First-principles data

formula	symmetry	case	functional	remark	result
HfGeO4(100) slab	P-421m	11.6 Å film	r²SCAN	-	surface formation energy 1.2 J/m2
IrRhSn	Pnma	-	PET-MAD-S 1.6 (machine-learned potential)	-	Hill-averaged shear modulus GH 54.31 GPa; Young's modulus (Voigt–Reuss–Hill average) 148.8 GPa; highest phonon frequency at q = 0 for the cell used in the calculation 218.5 cm^-1; energy relative to the composition-weighted average of Rh2Sn and Ir2Sn in their Pnma forms -3.647 meV/atom; Poisson's ratio from the Hill-averaged bulk and shear moduli 0.370; polycrystalline P-wave velocity 4.268 km s⁻¹
Fe5Ir(010) slab	Cmmm	8.6 Å film	HSE06	doubtful	spin polarization around the Fermi energy -25.33 %
Rb2CoNi2S4	Fmmm	neutral Ni-on-Co antisite, 36-atom cell	r2SCAN+rVV10	-	net spin magnetization integrated over the cell 3 Bohr magnetons; maximum local spin moment 1.063 Bohr magnetons